DFT results

* Cu3Mg3Y, (0001)-oriented film, about 9 Å thick (on the ordered crystal's own axes), with Zn for the outermost Mg: PBEsol work function φ 3.9 eV
* LuZnSn2 [P4/nmm], (100) surface, 8.5 Å film: r²SCAN+SOC work function φ 4.0 eV
* AsBa4Br5(100) surface [Immm, No. 71], 7.3 Å film: PBEsol work function φ 3.0 eV
* NbW3(110) surface [Fm-3m, No. 225], 6.7 Å film: HSE12s+SOC work function φ 4.8 eV
* RhSr2(111) surface [Fm-3m, No. 225], 8.3 Å film: optB88-vdW work function φ 1.3 eV
* Ca3Sn [P63/mmc], (0001) surface, 11.1 Å film: r2SCAN work function φ 3.1 eV
* AlAuTa2(110) surface [P4mm, No. 99], 4.0 Å film: HSEsol (remark: doubtful) work function φ 4.7 eV
* GaIr3Sc2(10-10) surface [P-3m1, No. 164], 3.8 Å film: rev-vdW-DF2 work function φ 3.3 eV
* Cu4Ni2Y(101) surface [I4/mmm, No. 139], 11.3 Å film: LDA work function φ 4.9 eV
* In4ScY3(110) surface [P4/mmm, No. 123], 10.3 Å film: HSE06 work function φ 3.6 eV
* Sc2TeS [P63/mmc], (11-20) surface, 9.5 Å film: PBEsol work function φ 3.3 eV
* ScHf4Zn5 [P4/mmm], (110) surface, 9.2 Å film: r²SCAN+SOC work function φ 4.2 eV
* CrW8(100) surface [I4/mmm, No. 139], 9.4 Å film: HSE06 work function φ 4.3 eV
* FeGa6Y2(111) surface [Fm-3m, No. 225], 14.8 Å film: HSE06 (remark: doubtful) work function φ 4.3 eV
* Co2HfP2(10-11) surface [P-3m1, No. 164], 13.9 Å film: r2SCAN work function φ 4.4 eV
* Al2IrLa(11-20) surface [R3m, No. 160], 8.7 Å film: vdW-DF3-opt2 work function φ 3.9 eV
* Au2MoNi(110) surface [P4mm, No. 99], 5.8 Å film: r²SCAN+rVV10 work function φ 4.9 eV
* InPd4Sb3, (010) film, about 11 Å thick (on the ordered crystal's own axes), with As for the outermost Sb: r2SCAN work function φ 5.0 eV
* Mn3Al2B2 [Cmmm], (100) surface, 7.1 Å film: r2SCAN work function φ 4.2 eV
* CoGaMnPt, (110)-oriented film, about 8 Å thick, with Ni for the outermost Co: r2SCAN work function φ 4.8 eV
* CSi3(11-20) surface [P-6m2, No. 187], 5.1 Å film: r2SCAN work function φ 5.1 eV
* Ag2Cu5(001) surface [I4/mmm, No. 139], 11.9 Å film: HSE12s (remark: doubtful: the k-mesh, or the interpolation on it, may be too coarse) work function φ 4.1 eV
* Rh2Ge [Pnma], (100) surface, 10.8 Å film: PBEsol work function φ 4.6 eV
* CaNiSrZn(11-20) surface [R3m, No. 160], 4.2 Å film: PBEsol work function φ 2.7 eV
* Pt4Sn(001) surface [Imma, No. 74], 7.3 Å film: r²SCAN+SOC work function φ 5.0 eV
* As2MnSc6, (10-10)-oriented film, about 12 Å thick (on the ordered crystal's own axes): HSE06 work function φ 2.8 eV
* IrPd8(001) surface [I4/mmm, No. 139], 5.8 Å film: r2SCAN work function φ 5.1 eV
* Co3Ni [Pm-3m], (111) surface, 10.0 Å film: r2SCAN work function φ 5.0 eV
* GeSc3Te2(001) surface [Fddd, No. 70], 6.0 Å film: r²SCAN+SOC work function φ 3.7 eV
* NiPt2Ta(100) surface [Pmmn, No. 59], 8.8 Å film: r2SCAN work function φ 5.0 eV
* AlCu2Ti(10-10) surface [P63/mmc, No. 194], 7.1 Å film: PBEsol work function φ 4.1 eV
* Nb8Ni(100) surface [I4/mmm, No. 139], 19.1 Å film: HISS work function φ 3.6 eV